When the reaction SnH4(g) → SnH3* + H* (dissociative adsorption) at two neighbouring atoms of a step's edge (bare Si and bare Si) on otherwise H-passivated Si(001)-2×1 surface with non-rebonded SB steps (4.73 nm² slab cell) is calculated with RPBE//r2SCAN+rVV10 (remark: r2SCAN+rVV10 missed its lab check on barriers; a barrierless path may exist; a spin crossing wasn't calculated; its electronic state is in doubt), the activation barrier (from the adsorbed state) is 0.05 eV, the transition-state energy (relative to the separated reactants) is 0.25 eV, the reverse barrier is 2.19 eV and the overall barrier (largest rise from any state to a later one) is 0.25 eV.